{"formula": "amorphous In-Zn-O with In:Zn = 1:5", "case": "O atom (bonded to 4 Zn; 3.29 Å from the defect) at an O vacancy with one H 3.5 Å away (charge -1; as H on metal; the missing O was bonded to 1 In and 3 Zn; the metals nearest to the vacant site are In at 1.6 Å, Zn at 1.9 Å, Zn at 2.6 Å, Zn at 2.6 Å and Zn at 3.0 Å)", "xc": "HSE06 on r2SCAN geometries", "remark": "such values missed their lab check; a learned potential made the glass; metals trap two of the electrons, and in HSE06 such forms are almost never as stable as charge +1; includes a lasting rearrangement of the glass", "¹⁷O QCC (C_Q) [MHz]": 1.52}
{"formula": "amorphous Ga-Zn-O with Ga:Zn = 1:5", "case": "O atom (bonded to 1 Ga and 2 Zn at 1.83 to 1.98 Å) (the higher in coupling of 2 such), defect-free, melt-quenched sample 5", "xc": "HSE06 on r2SCAN geometries", "remark": "such values missed their lab check; a learned potential made the glass; the sign means little, as η is near 1", "¹⁷O QCC (C_Q) [MHz]": 4.55}
{"formula": "amorphous In-Ga-Zn oxide (In:Ga:Zn = 1:1:4)", "case": "O atom (bonded to 2 Ga and 1 Zn; 2.78 Å from the defect) at interstitial H (charge -1; as a hydroxyl; nearest metals Zn at 2.3 Å, Zn at 2.5 Å, Zn at 2.5 Å, Zn at 2.6 Å and Ga at 2.9 Å)", "xc": "HSE06 on r2SCAN geometries", "remark": "such values missed their lab check; a learned potential made the glass; it may ionize in a larger cell; metals trap two of the electrons, and in HSE06 such forms are almost never as stable as charge +1; includes a lasting rearrangement of the glass", "¹⁷O QCC (C_Q) [MHz]": 5.49}
{"formula": "amorphous In-Ga-O with In:Ga = 1:1", "case": "O atom (bonded to 2 In and 1 Ga; 2.60 Å from the defect) at interstitial H (charge -1; as H on metal; nearest metals In at 1.8 Å, In at 2.1 Å, In at 3.1 Å, Ga at 3.3 Å and Ga at 3.3 Å)", "xc": "HSE06 on r2SCAN geometries", "remark": "such values missed their lab check; a learned potential made the glass; usually not the lowest form at this charge; includes a lasting rearrangement of the glass", "¹⁷O QCC (C_Q) [MHz]": 5.25}
{"formula": "amorphous In-Ga oxide (In:Ga = 2:1)", "case": "O atom (bonded to 3 In and 1 Ga; 3.14 Å from the defect) at an O vacancy holding one H (charge +1; as H on metal; the missing O was bonded to 2 In and 2 Ga; nearest metals In at 1.9 Å, Ga at 2.0 Å, In at 2.1 Å, Ga at 2.9 Å and Ga at 3.6 Å)", "xc": "HSE06 on r2SCAN geometries", "remark": "such values missed their lab check; a learned potential made the glass; includes a lasting rearrangement of the glass", "¹⁷O QCC (C_Q) [MHz]": 3.33}
{"formula": "amorphous In-Ga-O with In:Ga = 1:5", "case": "O atom (bonded to 2 In and 1 Ga; 3.55 Å from the defect) at interstitial H (charge +1; as a hydroxyl; nearest metals Ga at 2.4 Å, In at 2.6 Å, Ga at 2.7 Å, Ga at 2.9 Å and Ga at 3.0 Å)", "xc": "HSE06 on r2SCAN geometries", "remark": "such values missed their lab check; a learned potential made the glass", "¹⁷O QCC (C_Q) [MHz]": 4.60}
{"formula": "amorphous Ga-Zn oxide (Ga:Zn = 5:1)", "case": "O atom (bonded to 3 Ga; 2.77 Å from the defect) at interstitial H (charge -1; as H on metal; nearest metals Ga at 1.6 Å, Ga at 1.7 Å, Ga at 2.8 Å, Ga at 3.0 Å and Ga at 3.1 Å)", "xc": "r2SCAN meta-GGA", "remark": "such values missed their lab check; a learned potential made the glass; usually not the lowest form at this charge", "¹⁷O QCC (C_Q) [MHz]": 2.43, "quadrupolar asymmetry": 0.74}
{"formula": "amorphous In-Zn oxide (In:Zn = 2:1)", "case": "O atom (bonded to 3 In and 1 Zn; 3.51 Å from the defect) (the lower in coupling of 2 such) at an O vacancy holding one H (charge -1; as H on metal; the missing O was bonded to 3 In; nearest metals In at 1.8 Å, In at 2.1 Å, In at 2.7 Å, In at 3.5 Å and In at 3.6 Å)", "xc": "r2SCAN meta-GGA", "remark": "such values missed their lab check; a learned potential made the glass; it may ionize in a larger cell; metals trap two of the electrons, and in HSE06 such forms are almost never as stable as charge +1", "¹⁷O QCC (C_Q) [MHz]": 1.70, "quadrupolar asymmetry": 0.40}
{"formula": "amorphous mixed oxide of indium, gallium and zinc in the atomic proportions 3:1:1", "case": "O atom (bonded to 3 In and 1 Ga; 2.68 Å from the defect) at an O vacancy holding two H (charge 0; as two H on metals; the missing O was bonded to 4 In; nearest metals In at 2.1 Å, In at 2.2 Å, In at 2.4 Å, In at 2.6 Å and In at 3.8 Å)", "xc": "LAK on r2SCAN geometries", "remark": "such values missed their lab check; a learned potential made the glass; the structure isn't a minimum in HSE06", "¹⁷O QCC (C_Q) [MHz]": -3.08}
{"formula": "amorphous mixed oxide of indium, gallium and zinc in the atomic proportions 3:2:1", "case": "O atom (bonded to 1 In and 2 Ga; 3.44 Å from the defect) at interstitial H (charge +1; as a hydroxyl; nearest metals In at 2.5 Å, Zn at 2.5 Å, Zn at 2.8 Å, In at 2.9 Å and In at 3.0 Å)", "xc": "r2SCAN meta-GGA", "remark": "such values missed their lab check; a learned potential made the glass", "¹⁷O QCC (C_Q) [MHz]": 5.46, "quadrupolar asymmetry": 0.54}
{"formula": "amorphous mixed oxide of indium, gallium and zinc in the atomic proportions 10:1:1", "case": "O atom (bonded to 3 In at 2.08 to 2.22 Å), defect-free, melt-quenched sample 6", "xc": "HSE06 on r2SCAN geometries", "remark": "such values missed their lab check; a learned potential made the glass", "¹⁷O QCC (C_Q) [MHz]": 4.46}
{"formula": "amorphous Ga-Zn-O with Ga:Zn = 1:2", "case": "O atom (bonded to 2 Ga and 1 Zn; to 2 Ga and 2 Zn without the defect; 3.10 Å from the defect) at interstitial H (charge -1; as a hydroxyl; nearest metals Ga at 2.5 Å, Zn at 2.6 Å, Zn at 2.7 Å, Zn at 2.8 Å and Ga at 2.8 Å)", "xc": "HSE06 on r2SCAN geometries", "remark": "such values missed their lab check; a learned potential made the glass; metals trap two of the electrons, and in HSE06 such forms are almost never as stable as charge +1; the sign means little, as η is near 1", "¹⁷O QCC (C_Q) [MHz]": -3.51}
{"formula": "amorphous Ga-Zn-O with Ga:Zn = 2:1", "case": "O atom (bonded to 3 Ga; to 4 Ga without the defect; 1.96 Å from the defect) at interstitial H (charge -1; as a hydroxyl; nearest metals Zn at 2.2 Å, Zn at 2.5 Å, Ga at 2.5 Å, Ga at 2.7 Å and Ga at 2.7 Å)", "xc": "r2SCAN meta-GGA", "remark": "such values missed their lab check; a learned potential made the glass; the structure isn't a minimum in HSE06; metals trap two of the electrons; includes a lasting rearrangement of the glass", "¹⁷O QCC (C_Q) [MHz]": 4.13, "quadrupolar asymmetry": 0.47}
{"formula": "amorphous In-Ga oxide (In:Ga = 3:1)", "case": "O atom (bonded to 2 In and 1 Ga; 3.68 Å from the defect) at interstitial H (charge +1; as a hydroxyl; nearest metals In at 2.4 Å, In at 2.4 Å, In at 2.8 Å, In at 2.9 Å and In at 2.9 Å)", "xc": "r2SCAN meta-GGA", "remark": "such values missed their lab check; a learned potential made the glass", "¹⁷O QCC (C_Q) [MHz]": 5.47, "quadrupolar asymmetry": 0.61}
{"formula": "amorphous In-Ga-Zn oxide (In:Ga:Zn = 1:4:1)", "case": "O atom (bonded to 1 In, 1 Ga and 1 Zn; 3.72 Å from the defect) at an O vacancy holding one H (charge -1; as H on metal; the missing O was bonded to 2 Ga and 1 Zn; nearest metals Ga at 1.5 Å, Ga at 1.5 Å, Zn at 2.1 Å, Zn at 3.5 Å and Zn at 3.6 Å)", "xc": "HSE06 on r2SCAN geometries", "remark": "such values missed their lab check; a learned potential made the glass; metals trap two of the electrons, and in HSE06 such forms are almost never as stable as charge +1", "¹⁷O QCC (C_Q) [MHz]": 6.01}
{"formula": "amorphous mixed oxide of indium, gallium and zinc in the atomic proportions 1:3:6", "case": "O atom (bonded to 1 In and 3 Zn at 1.90 to 2.21 Å), defect-free, melt-quenched sample 8", "xc": "HSE06 on r2SCAN geometries", "remark": "such values missed their lab check; a learned potential made the glass", "¹⁷O QCC (C_Q) [MHz]": -2.80}
{"formula": "amorphous mixed oxide of indium, gallium and zinc in the atomic proportions 2:3:1", "case": "O atom (bonded to 2 In, 1 Ga and 1 Zn at 1.97 to 2.41 Å), defect-free, melt-quenched sample 4", "xc": "HSE06 on r2SCAN geometries", "remark": "such values missed their lab check; a learned potential made the glass", "¹⁷O QCC (C_Q) [MHz]": 5.91}
{"formula": "a-Ga2O3", "case": "O atom (bonded to 3 Ga; 2.33 Å from the defect) at an O vacancy (charge +2; the missing O was bonded to 4 Ga; nearest metals Ga at 2.1 Å, Ga at 2.2 Å, Ga at 2.3 Å, Ga at 2.5 Å and Ga at 3.4 Å)", "xc": "HSE06 on r2SCAN geometries", "remark": "such values missed their lab check; a learned potential made the glass", "¹⁷O QCC (C_Q) [MHz]": 7.72}
{"formula": "amorphous Ga-Zn-O with Ga:Zn = 1:1", "case": "O atom (bonded to 2 Ga and 1 Zn; 3.67 Å from the defect) at interstitial H (charge -1; as a hydroxyl; nearest metals Zn at 2.3 Å, Zn at 2.5 Å, Zn at 2.6 Å, Zn at 2.6 Å and Ga at 2.8 Å)", "xc": "r2SCAN meta-GGA", "remark": "such values missed their lab check; a learned potential made the glass; metals trap two of the electrons", "¹⁷O QCC (C_Q) [MHz]": 5.46, "quadrupolar asymmetry": 0.52}
{"formula": "amorphous In-Ga-O with In:Ga = 1:2", "case": "O atom (bonded to 1 In and 2 Ga at 1.83 to 2.17 Å), defect-free, melt-quenched sample 7", "xc": "HSE06 on r2SCAN geometries", "remark": "such values missed their lab check; a learned potential made the glass; the sign means little, as η is near 1", "¹⁷O QCC (C_Q) [MHz]": 5.17}
{"formula": "amorphous InGaZnO4", "case": "O atom (bonded to 2 In and 2 Zn; 3.99 Å from the defect) at an O vacancy with one H 2.6 Å away (charge -1; as H on metal; the missing O was bonded to 1 In, 1 Ga and 1 Zn; the metals nearest to the vacant site are In at 1.5 Å, Ga at 1.6 Å, Ga at 2.6 Å, Ga at 3.5 Å and Ga at 3.6 Å)", "xc": "r2SCAN meta-GGA", "remark": "such values missed their lab check; a learned potential made the glass; the structure isn't a minimum in HSE06; metals trap two of the electrons, and in HSE06 such forms are almost never as stable as charge +1", "¹⁷O QCC (C_Q) [MHz]": 2.17, "quadrupolar asymmetry": 0.09}
{"formula": "amorphous In-Zn-O with In:Zn = 1:3", "case": "O atom (bonded to 1 In and 3 Zn; 3.38 Å from the defect) at an O vacancy (charge 0; the missing O was bonded to 2 In and 1 Zn; nearest metals In at 2.0 Å, In at 2.1 Å, Zn at 2.6 Å, Zn at 2.8 Å and Zn at 3.4 Å)", "xc": "LAK on r2SCAN geometries", "remark": "such values missed their lab check; a learned potential made the glass; it may ionize in a larger cell", "¹⁷O QCC (C_Q) [MHz]": 2.91}
{"formula": "amorphous In-Zn oxide (In:Zn = 1:2)", "case": "O atom (bonded to 2 In and 1 Zn at 1.98 to 2.08 Å), defect-free, quenched sample 6", "xc": "r2SCAN meta-GGA", "remark": "such values missed their lab check; a learned potential made the glass", "¹⁷O QCC (C_Q) [MHz]": -4.06, "quadrupolar asymmetry": 0.47}
{"formula": "amorphous In-Ga-Zn oxide (In:Ga:Zn = 2:1:3)", "case": "O atom (bonded to 1 In, 1 Ga and 2 Zn; 3.06 Å from the defect) at an O vacancy holding one H (charge -1; as H on metal; the missing O was bonded to 2 In and 2 Zn; nearest metals In at 1.4 Å, In at 2.3 Å, Zn at 2.4 Å, Zn at 3.1 Å and Zn at 3.1 Å)", "xc": "HSE06 on r2SCAN geometries", "remark": "such values missed their lab check; a learned potential made the glass; it may ionize in a larger cell; metals trap two of the electrons, and in HSE06 such forms are almost never as stable as charge +1", "¹⁷O QCC (C_Q) [MHz]": 2.20}
{"formula": "amorphous mixed oxide of indium, gallium and zinc in the atomic proportions 4:2:3", "case": "O atom (bonded to 2 In and 1 Zn; 3.17 Å from the defect) at an O vacancy (charge 0; the missing O was bonded to 1 In, 1 Ga and 2 Zn; nearest metals Ga at 1.5 Å, Zn at 1.7 Å, Zn at 2.1 Å, In at 2.4 Å and Zn at 3.4 Å)", "xc": "LAK on r2SCAN geometries", "remark": "such values missed their lab check; a learned potential made the glass", "¹⁷O QCC (C_Q) [MHz]": 3.95}
{"formula": "amorphous mixed oxide of indium, gallium and zinc in the atomic proportions 1:2:1", "case": "O atom (bonded to 3 Ga; 3.31 Å from the defect) at an O vacancy with one H 2.3 Å away (charge -1; as H on metal; the missing O was bonded to 1 In, 2 Ga and 1 Zn; the metals nearest to the vacant site are Ga at 1.6 Å, In at 1.7 Å, Ga at 2.5 Å, Zn at 2.6 Å and In at 3.7 Å)", "xc": "r2SCAN meta-GGA", "remark": "such values missed their lab check; a learned potential made the glass; metals trap two of the electrons, and in HSE06 such forms are almost never as stable as charge +1", "¹⁷O QCC (C_Q) [MHz]": 5.31, "quadrupolar asymmetry": 0.85}
{"formula": "a-In2O3", "case": "O atom (bonded to 4 In; 2.49 Å from the defect) at interstitial H (charge -1; as a hydroxyl; nearest metals In at 2.5 Å, In at 2.6 Å, In at 2.7 Å, In at 2.9 Å and In at 3.0 Å)", "xc": "r2SCAN meta-GGA", "remark": "such values missed their lab check; a learned potential made the glass; it may ionize in a larger cell; metals trap two of the electrons, and in HSE06 such forms are almost never as stable as charge +1", "¹⁷O QCC (C_Q) [MHz]": 2.42, "quadrupolar asymmetry": 0.48}
{"formula": "amorphous In-Zn oxide (In:Zn = 5:1)", "case": "O atom (bonded to 4 In; 3.54 Å from the defect) at an O vacancy (charge +2; the missing O was bonded to 4 In; nearest metals In at 2.3 Å, In at 2.7 Å, In at 2.7 Å, In at 2.9 Å and In at 3.5 Å)", "xc": "LAK on r2SCAN geometries", "remark": "such values missed their lab check; a learned potential made the glass; includes a lasting rearrangement of the glass", "¹⁷O QCC (C_Q) [MHz]": -1.43}
{"formula": "amorphous mixed oxide of indium, gallium and zinc in the atomic proportions 5:1:6", "case": "O atom (bonded to 2 In and 2 Zn; 2.98 Å from the defect) at an O vacancy holding one H (charge +1; as H on metal; the missing O was bonded to 1 In and 2 Zn; nearest metals Zn at 1.9 Å, Zn at 2.0 Å, In at 2.3 Å, Zn at 2.8 Å and Zn at 3.1 Å)", "xc": "r2SCAN meta-GGA", "remark": "such values missed their lab check; a learned potential made the glass; includes a lasting rearrangement of the glass", "¹⁷O QCC (C_Q) [MHz]": 2.44, "quadrupolar asymmetry": 0.51}
{"formula": "amorphous mixed oxide of indium, gallium and zinc in the atomic proportions 5:1:3", "case": "O atom (bonded to 2 In and 2 Zn; to 2 In and 1 Zn without the defect; 3.43 Å from the defect) at interstitial H (charge -1; as a hydroxyl; nearest metals Zn at 2.5 Å, Zn at 2.8 Å, In at 2.8 Å, In at 2.8 Å and Zn at 2.8 Å)", "xc": "HSE06 on r2SCAN geometries", "remark": "such values missed their lab check; a learned potential made the glass; it may ionize in a larger cell; metals trap two of the electrons, and in HSE06 such forms are almost never as stable as charge +1; includes a lasting rearrangement of the glass", "¹⁷O QCC (C_Q) [MHz]": -3.88}
{"formula": "amorphous In-Ga-Zn oxide (In:Ga:Zn = 2:1:2)", "case": "O atom (bonded to 2 In and 1 Zn at 1.92 to 2.10 Å), defect-free, quenched sample 5", "xc": "HSE06 on r2SCAN geometries", "remark": "such values missed their lab check; a learned potential made the glass", "¹⁷O QCC (C_Q) [MHz]": 5.54}